DFT results

compound & symmetry & case & theory & remark & result \\
\hline
gallium zinc oxide (amorphous, 1 Ga per 1 Zn) & - & O atom (bonded to 3 Ga; 2.76 Å from the defect) at an O vacancy holding one H (charge +1; as H on metal; the missing O was bonded to 2 Ga and 1 Zn; nearest metals Zn at 1.9 Å, Ga at 2.1 Å, Ga at 2.2 Å, Ga at 3.2 Å and Zn at 3.2 Å) & LAK on r²SCAN geometries & such values missed their lab check; a learned potential made the glass & ¹⁷O quadrupolar coupling constant C_Q 5.89 MHz \\
InF3(01-12) & - & ligand transfer F* + AlCl(CH3)2 → CH3* + AlFCl(CH3), which hands CH3 to a top In atom (originally bonded to 6 F), 1.17 nm² cell & r²SCAN+rVV10 & - & transition-state Bader charge of the reacting F atom -0.81 e; transition-state Bader charge of the reacting Al atom 2.47 e; transition-state Bader charge of the reacting C atom -0.62 e \\
HfZrO4 & Cmmm & Er on Hf's site & HSE06 & a lower state may be missing; a charge may not be stable; not checked against measurements & ZPL of the conduction-band-to-defect transition (initial charge state 0) 4.98 eV; lattice relaxation energy for electron capture by the 0 charge state 1.48 eV; ⟨ħω⟩ (e⁻ capture, initial q = 0) 48 meV; HR factor S, lower limit (e⁻ capture, charge state 0) 30.8; classical ΔE$_{b}$ for nonradiative electron capture at charge 0 2.07 eV; PL band maximum ħω_max for radiative capture of a CBM electron in charge state 0 3.50 eV \\
monoclinic HfO$_{2}$ & - & Ir substitutional on Hf, using elemental reference phases for the atomic chemical potentials & r²SCAN with HSE06 band edges & not checked against measurements & formation energy with the Fermi level at midgap 10.29 eV; ground-state defect charge for E$_{F}$ − E$_{V}$ = E$_{g}$/2 -1 e \\